Relaxed structures from a DFT study of AlCl3 adsorbed on Al/Cu-terminated θ-CuAl2(101)

They can include metastable forms and reference structures, such as a clean host or a free molecule. Learned potentials proposed many of the starting structures, and made any amorphous part.

A slab (Al49Cl3Cu24), relaxed in rev-vdW-DF2 with the first 30 atoms held:
76
Lattice="12.0884 0 0 -3.0221 11.6434 0 0 0 22.5" pbc="T T F"
Al 3.979 2.763 6
Al 10.023 2.763 6
Al 0.957 6.644 6
Al 7.001 6.644 6
Al -2.065 10.525 6
Al 3.979 10.525 6
Cu 0 1.254 6.348
Cu 6.044 1.254 6.348
Cu 3.022 5.135 6.348
Cu 9.066 5.135 6.348
Cu 0 9.016 6.348
Cu 6.044 9.016 6.348
Al 0.957 3.626 6.696
Al 7.001 3.626 6.696
Al 3.979 7.507 6.696
Al 10.023 7.507 6.696
Al 0.957 11.388 6.696
Al 7.001 11.388 6.696
Al 2.065 1.235 7.896
Al 8.11 1.235 7.896
Al -0.957 5.116 7.896
Al 5.088 5.116 7.896
Al 2.065 8.997 7.896
Al 8.11 8.997 7.896
Cu 3.022 3.607 8.244
Cu 9.066 3.607 8.244
Cu 0 7.488 8.244
Cu 6.044 7.488 8.244
Cu 3.022 11.369 8.244
Cu 9.066 11.369 8.244
Al 5.068 2.081 8.591
Al 11.105 2.076 8.576
Al 2.031 5.959 8.594
Al 8.087 5.952 8.593
Al 5.064 9.843 8.591
Al -0.962 9.863 8.58
Al 0.975 3.545 9.713
Al 10.007 7.493 9.696
Al 7.011 11.337 9.744
Al 7.012 3.555 9.765
Al 3.977 7.442 9.75
Al 0.978 11.33 9.762
Cu 3.012 2.034 10.149
Cu 6.016 5.919 10.145
Cu 3.007 9.799 10.149
Cu 9.047 9.825 10.122
Cu 9.049 2.029 10.154
Cu -0.032 5.939 10.19
Al 0.97 0.484 10.513
Al 7.01 0.48 10.511
Al 10.022 4.344 10.523
Al 3.993 4.359 10.511
Al 0.952 8.268 10.514
Al 6.993 8.268 10.475
Al 2.042 5.868 11.629
Al 8.042 5.889 11.623
Al 5.045 1.987 11.66
Al 11.088 1.958 11.654
Al 5.027 9.742 11.673
Al -1.02 9.76 11.668
Cu 0.05 4.243 11.948
Cu 3.051 0.412 12.032
Cu 9.089 0.402 12.04
Cu 6.068 4.302 12.033
Cu 3.038 8.176 12.03
Cu 9.066 8.217 11.96
Al -1.381 6.448 12.251
Al 7.691 10.241 12.344
Al 1.672 2.484 12.358
Al 7.696 2.494 12.354
Al 4.699 6.408 12.357
Al 1.654 10.26 12.359
Al 9.364 8.214 14.325
Cl -1.06 6.46 14.513
Cl -1.697 9.872 15.212
Cl 7.713 7.412 15.414

A slab (Al49Cl3Cu24), relaxed in rev-vdW-DF2 with the first 30 atoms held:
76
Lattice="12.0884 0 0 -3.0221 11.6434 0 0 0 22.5" pbc="T T F"
Al 3.979 2.763 6
Al 10.023 2.763 6
Al 0.957 6.644 6
Al 7.001 6.644 6
Al -2.065 10.525 6
Al 3.979 10.525 6
Cu 0 1.254 6.348
Cu 6.044 1.254 6.348
Cu 3.022 5.135 6.348
Cu 9.066 5.135 6.348
Cu 0 9.016 6.348
Cu 6.044 9.016 6.348
Al 0.957 3.626 6.696
Al 7.001 3.626 6.696
Al 3.979 7.507 6.696
Al 10.023 7.507 6.696
Al 0.957 11.388 6.696
Al 7.001 11.388 6.696
Al 2.065 1.235 7.896
Al 8.11 1.235 7.896
Al -0.957 5.116 7.896
Al 5.088 5.116 7.896
Al 2.065 8.997 7.896
Al 8.11 8.997 7.896
Cu 3.022 3.607 8.244
Cu 9.066 3.607 8.244
Cu 0 7.488 8.244
Cu 6.044 7.488 8.244
Cu 3.022 11.369 8.244
Cu 9.066 11.369 8.244
Al 5.061 2.076 8.576
Al 11.112 2.081 8.591
Al 2.043 5.952 8.593
Al 8.075 5.959 8.594
Al -0.98 9.843 8.591
Al 5.082 9.863 8.58
Al 7.019 3.545 9.713
Al 3.963 7.493 9.696
Al 0.967 11.337 9.744
Al 0.968 3.555 9.765
Al 10.021 7.442 9.75
Al 7.022 11.33 9.762
Cu 9.056 2.034 10.149
Cu -0.028 5.919 10.145
Cu 3.003 9.825 10.122
Cu 9.051 9.799 10.148
Cu 3.005 2.029 10.154
Cu 6.013 5.939 10.19
Al 0.966 0.48 10.511
Al 7.014 0.484 10.513
Al 3.978 4.344 10.523
Al 10.037 4.359 10.511
Al 0.949 8.269 10.475
Al 6.995 8.269 10.515
Al 1.998 5.889 11.623
Al 8.086 5.868 11.629
Al 5.044 1.958 11.653
Al 11.089 1.987 11.66
Al -1.017 9.742 11.673
Al 5.024 9.76 11.669
Cu 6.094 4.243 11.948
Cu 3.045 0.402 12.04
Cu 9.095 0.413 12.032
Cu 0.024 4.302 12.034
Cu 3.022 8.217 11.96
Cu 9.082 8.176 12.03
Al 4.663 6.447 12.251
Al 1.646 10.241 12.344
Al 1.652 2.494 12.354
Al 7.716 2.484 12.358
Al -1.345 6.408 12.357
Al 7.698 10.261 12.359
Al 3.326 8.221 14.325
Cl 4.986 6.465 14.513
Cl 4.361 9.881 15.201
Cl 1.677 7.43 15.423

A slab (Al49Cl3Cu24), relaxed in rev-vdW-DF2 with the first 30 atoms held:
76
Lattice="12.0884 0 0 -3.0221 11.6434 0 0 0 22.5" pbc="T T F"
Al 3.979 2.763 6
Al 10.023 2.763 6
Al 0.957 6.644 6
Al 7.001 6.644 6
Al -2.065 10.525 6
Al 3.979 10.525 6
Cu 0 1.254 6.348
Cu 6.044 1.254 6.348
Cu 3.022 5.135 6.348
Cu 9.066 5.135 6.348
Cu 0 9.016 6.348
Cu 6.044 9.016 6.348
Al 0.957 3.626 6.696
Al 7.001 3.626 6.696
Al 3.979 7.507 6.696
Al 10.023 7.507 6.696
Al 0.957 11.388 6.696
Al 7.001 11.388 6.696
Al 2.065 1.235 7.896
Al 8.11 1.235 7.896
Al -0.957 5.116 7.896
Al 5.088 5.116 7.896
Al 2.065 8.997 7.896
Al 8.11 8.997 7.896
Cu 3.022 3.607 8.244
Cu 9.066 3.607 8.244
Cu 0 7.488 8.244
Cu 6.044 7.488 8.244
Cu 3.022 11.369 8.244
Cu 9.066 11.369 8.244
Al 5.052 2.078 8.594
Al 11.109 2.071 8.593
Al 2.06 5.981 8.58
Al 8.086 5.962 8.591
Al -0.983 9.838 8.576
Al 5.068 9.843 8.591
Al 0.941 3.612 9.696
Al 10.034 7.455 9.744
Al 0.975 11.307 9.712
Al 6.999 3.561 9.75
Al 4 7.449 9.762
Al 7.012 11.317 9.765
Cu 9.038 2.038 10.145
Cu -0.019 5.943 10.122
Cu 6.029 5.918 10.148
Cu 3.012 9.796 10.149
Cu 2.991 2.058 10.19
Cu 9.049 9.791 10.154
Al 0.957 0.462 10.522
Al 7.015 0.478 10.511
Al 3.974 4.387 10.514
Al 10.015 4.387 10.475
Al 0.97 8.246 10.513
Al 7.01 8.242 10.512
Al 5.064 1.988 11.629
Al 11.065 2.008 11.623
Al 2.003 5.879 11.667
Al 8.05 5.861 11.673
Al -1 9.72 11.654
Al 5.045 9.749 11.66
Cu 3.072 0.361 11.948
Cu 9.091 0.421 12.034
Cu 0 4.335 11.96
Cu 6.06 4.295 12.03
Cu 3.051 8.175 12.032
Cu 9.089 8.164 12.041
Al 1.641 2.565 12.251
Al -1.376 6.36 12.344
Al 7.722 2.527 12.357
Al 4.676 6.378 12.359
Al 1.672 10.246 12.359
Al 7.697 10.256 12.354
Al 0.296 4.329 14.326
Cl 1.959 2.575 14.513
Cl 1.324 5.984 15.216
Cl 10.731 3.525 15.409

A slab (Al49Cl3Cu24), relaxed in rev-vdW-DF2 with the first 30 atoms held:
76
Lattice="12.0884 0 0 -3.0221 11.6434 0 0 0 22.5" pbc="T T F"
Al 3.979 2.763 6
Al 10.023 2.763 6
Al 0.957 6.644 6
Al 7.001 6.644 6
Al -2.065 10.525 6
Al 3.979 10.525 6
Cu 0 1.254 6.348
Cu 6.044 1.254 6.348
Cu 3.022 5.135 6.348
Cu 9.066 5.135 6.348
Cu 0 9.016 6.348
Cu 6.044 9.016 6.348
Al 0.957 3.626 6.696
Al 7.001 3.626 6.696
Al 3.979 7.507 6.696
Al 10.023 7.507 6.696
Al 0.957 11.388 6.696
Al 7.001 11.388 6.696
Al 2.065 1.235 7.896
Al 8.11 1.235 7.896
Al -0.957 5.116 7.896
Al 5.088 5.116 7.896
Al 2.065 8.997 7.896
Al 8.11 8.997 7.896
Cu 3.022 3.607 8.244
Cu 9.066 3.607 8.244
Cu 0 7.488 8.244
Cu 6.044 7.488 8.244
Cu 3.022 11.369 8.244
Cu 9.066 11.369 8.244
Al 5.052 2.078 8.595
Al 11.109 2.071 8.593
Al 2.06 5.982 8.58
Al 8.086 5.962 8.591
Al -0.983 9.838 8.576
Al 5.068 9.843 8.591
Al 0.941 3.612 9.696
Al 10.033 7.455 9.744
Al 0.975 11.307 9.713
Al 6.999 3.561 9.75
Al 4 7.449 9.762
Al 7.012 11.318 9.765
Cu 9.038 2.038 10.145
Cu -0.019 5.943 10.122
Cu 6.029 5.918 10.149
Cu 3.012 9.796 10.149
Cu 2.99 2.058 10.19
Cu 9.049 9.791 10.154
Al 0.956 0.462 10.523
Al 7.014 0.478 10.511
Al 3.974 4.387 10.515
Al 10.015 4.388 10.475
Al 0.97 8.246 10.513
Al 7.01 8.242 10.511
Al 5.064 1.987 11.629
Al 11.064 2.008 11.622
Al 2.002 5.879 11.669
Al 8.05 5.861 11.673
Al -1 9.72 11.654
Al 5.045 9.749 11.66
Cu 3.072 0.361 11.948
Cu 9.09 0.421 12.034
Cu 0 4.335 11.96
Cu 6.06 4.295 12.03
Cu 3.051 8.175 12.032
Cu 9.089 8.164 12.04
Al 1.64 2.565 12.251
Al -1.376 6.36 12.344
Al 7.721 2.527 12.358
Al 4.676 6.379 12.359
Al 1.672 10.246 12.359
Al 7.697 10.257 12.354
Al 0.302 4.335 14.325
Cl 1.959 2.575 14.514
Cl 1.341 5.991 15.204
Cl 10.737 3.548 15.419

A slab (Al49Cl3Cu24), relaxed in rev-vdW-DF2 with the first 30 atoms held:
76
Lattice="12.0884 0 0 -3.0221 11.6434 0 0 0 22.5" pbc="T T F"
Al 3.979 2.763 6
Al 10.023 2.763 6
Al 0.957 6.644 6
Al 7.001 6.644 6
Al -2.065 10.525 6
Al 3.979 10.525 6
Cu 0 1.254 6.348
Cu 6.044 1.254 6.348
Cu 3.022 5.135 6.348
Cu 9.066 5.135 6.348
Cu 0 9.016 6.348
Cu 6.044 9.016 6.348
Al 0.957 3.626 6.696
Al 7.001 3.626 6.696
Al 3.979 7.507 6.696
Al 10.023 7.507 6.696
Al 0.957 11.388 6.696
Al 7.001 11.388 6.696
Al 2.065 1.235 7.896
Al 8.11 1.235 7.896
Al -0.957 5.116 7.896
Al 5.088 5.116 7.896
Al 2.065 8.997 7.896
Al 8.11 8.997 7.896
Cu 3.022 3.607 8.244
Cu 9.066 3.607 8.244
Cu 0 7.488 8.244
Cu 6.044 7.488 8.244
Cu 3.022 11.369 8.244
Cu 9.066 11.369 8.244
Al 5.083 2.07 8.589
Al 11.105 2.08 8.573
Al 2.046 5.973 8.592
Al 8.103 5.965 8.613
Al 5.066 9.84 8.588
Al -0.963 9.856 8.589
Al 0.95 3.575 9.738
Al 6.986 3.58 9.725
Al 10.04 7.477 9.742
Al 7.012 11.327 9.733
Al 3.992 7.45 9.763
Al 0.98 11.32 9.771
Cu 3.041 2.04 10.127
Cu 6.028 5.934 10.144
Cu 9.055 9.808 10.141
Cu 9.047 2.071 10.176
Cu -0.023 5.942 10.17
Cu 3.019 9.808 10.151
Al 1.02 0.463 10.505
Al 7.006 0.523 10.54
Al 4.003 4.376 10.508
Al 10.006 4.417 10.479
Al 0.968 8.27 10.517
Al 6.999 8.275 10.501
Al 11.141 1.968 11.544
Al 2.026 5.867 11.648
Al 5.109 2.029 11.693
Al 8.045 5.899 11.685
Al -0.998 9.754 11.678
Al 5.042 9.768 11.668
Cu 3.076 0.448 12.041
Cu 9.102 0.433 11.99
Cu -0.001 4.287 11.994
Cu 6.07 4.319 12.025
Cu 3.047 8.182 12.037
Cu 9.088 8.192 12.003
Al 1.762 2.598 12.3
Al 7.713 10.289 12.342
Al 7.972 2.83 12.368
Al -1.36 6.416 12.403
Al 4.694 6.396 12.364
Al 1.677 10.283 12.359
Al -0.814 4.068 14.209
Cl 9.14 3.242 14.488
Cl -1.155 6.266 14.816
Cl 0.298 3.128 15.759
